Simulation summary

ordered Zr0.5Ti0.5O2(100) slab (space group #12), 5.1 Å film by SevenNet-0 (machine-learned potential) → surface energy 1.00 J/m²
Co3La2(110) slab (space group #64), 6.4 Å film by PET-OMat-S (machine-learned potential) → surface energy 0.94 J/m²